DFT results

hydroxylated α-cristobalite SiO<sub>2</sub>(101) (single silanols, 4.9 OH/nm²), C atom (in C3H8AlO2; bonded to 3 H and C; one of 2 alike) of the adsorbed product of the step O-AlMe(OiPr)* + H2O → O-Al(OH)(OiPr)* + CH4 (earlier: AlMe2(OiPr) monomer binds at O-H and loses Me as CH4), surface concentration Γ = 0.61 nm⁻²; PBEsol ΔSCF on r²SCAN+rVV10 geometries (remark: its lab check passed, but had no case like this; the product may have lower forms); C 1s core-electron binding energy (CEBE) from the adsorbate-free substrate's vacuum level on a scale anchored to one measured line 290.07 eV